{"compound": "Hf-site In near the a-HfO2/a-InGaZnO4 interface", "system": "1.5 Å into amorphous HfO2 from interface 1, site bonded to 6 O, E_F at the VBM of amorphous InGaZnO4, vs tetragonal In and hcp Hf", "method": "r2SCAN", "remark": "one site in one model; not checked against measurements", "formation energy (charge 0) [eV]": 7.51, "formation energy (charge -1) [eV]": 8.00}
{"compound": "HfCp2(NH)Cl2 adsorbed on Hf/N-terminated HfN(100)", "method": "rev-vdW-DF2", "remark": "this method missed its lab check", "formation energy (against Hf(s), CH4(g), HCl(g), NH3(g) and H2(g)) [eV]": 3.48}
{"compound": "adsorbed AlI2 on the Al-terminated ZrAl3(110) slab in the D0₂₃ structure", "method": "rev-vdW-DF2", "remark": "this method missed its lab check; some starts fell apart, so it may be short-lived", "formation energy (against Al(s), HI(g) and H2(g)) [eV]": -3.58}
{"compound": "adsorbed CH3N(CH)CHCH on Co/Si-terminated CoSi2(110)", "method": "optB88-vdW//rev-vdW-DF2", "remark": "the same calculation in rev-vdW-DF2 missed its lab check", "formation energy (against CH4(g), NH3(g) and H2(g)) [eV]": 3.82}